{"formula": "R-3c Ga2O3(0001) on F-43m AlSb(111)B", "xc": "r²SCAN+rVV10 with HSE06 band edges", "VBO (Ga₂O₃ relative to AlSb) [eV]": -3.74, "CBO (Ga₂O₃ relative to AlSb) [eV]": -0.656}
{"formula": "Fddd Sc₂S₃(001)/F4̄3m InP(110) heterostructure", "xc": "r²SCAN+rVV10 with HSE06 band edges", "VBO (Sc₂S₃ relative to InP) [eV]": -0.646, "CBO (Sc₂S₃ relative to InP) [eV]": -0.0965}
{"formula": "P4̄m2 Ga₂AsP(112) [zincblende (110)]/P4̄m2 Si₃Ge(112) [diamond structure (110)] heterostructure", "xc": "r²SCAN+rVV10 with HSE06 band edges", "VBO (Ga₂AsP relative to Si₃Ge) [eV]": -0.293, "CBO (Ga₂AsP relative to Si₃Ge) [eV]": 0.642}
{"formula": "P4/nmm LaOCl(001)/P4/nmm ThOS(001) heterostructure", "xc": "r²SCAN+rVV10 with HSE06 band edges", "VBO (LaOCl relative to ThOS) [eV]": -1.40, "CBO (LaOCl relative to ThOS) [eV]": 2.36}
{"formula": "P63mc CdSe(11-20) on P63mc MgTe(10-10)", "xc": "r²SCAN+rVV10 with HSE06 band edges", "VBO (CdSe relative to MgTe) [eV]": -0.00142, "CBO (CdSe relative to MgTe) [eV]": -1.66}
{"formula": "Fm-3m MgO(100) on C2/m BiSe2(100)", "xc": "r²SCAN+rVV10 with HSE06 band edges", "VBO (MgO relative to BiSe₂) [eV]": -1.43, "CBO (MgO relative to BiSe₂) [eV]": 4.32}
{"formula": "R32 Ga₇Te₁₀(011̄2)/Pnma LaScO₃(001) heterostructure", "xc": "r²SCAN+rVV10 with HSE06 band edges", "VBO (Ga₇Te₁₀ relative to LaScO₃) [eV]": 1.67, "CBO (Ga₇Te₁₀ relative to LaScO₃) [eV]": -2.69}
{"formula": "P42/mnm TiO2(100) on P63mc BeO(11-20)", "xc": "r²SCAN+rVV10 with HSE06 band edges", "VBO (TiO₂ relative to BeO) [eV]": 0.266, "CBO (TiO₂ relative to BeO) [eV]": -5.95}
{"formula": "R-3m Sr2NBr(10-14) on Pmn21 Cu2ZnSiS4(010)", "xc": "r²SCAN+rVV10 with HSE06 band edges", "VBO (Sr₂NBr relative to Cu₂ZnSiS₄) [eV]": 0.680, "CBO (Sr₂NBr relative to Cu₂ZnSiS₄) [eV]": 0.858}
{"formula": "Fm3̄m SrS(100)/R3̄m Bi₂Se₃(0001) heterostructure", "xc": "r²SCAN+rVV10 with HSE06 band edges", "VBO (SrS relative to Bi₂Se₃) [eV]": 0.366, "CBO (SrS relative to Bi₂Se₃) [eV]": 3.56}
{"formula": "F4̄3m GaP(110)/P2₁2₁2₁ BaSiO₃(001) heterostructure", "xc": "r²SCAN+rVV10 with HSE06 band edges", "VBO (GaP relative to BaSiO₃) [eV]": 3.33, "CBO (GaP relative to BaSiO₃) [eV]": -0.917}
{"formula": "F4̄3m CdS(111)A/R3m Sb₂TeSe₂(0001) heterostructure", "xc": "r²SCAN+rVV10 with HSE06 band edges", "VBO (CdS relative to Sb₂TeSe₂) [eV]": -1.35, "CBO (CdS relative to Sb₂TeSe₂) [eV]": 0.261}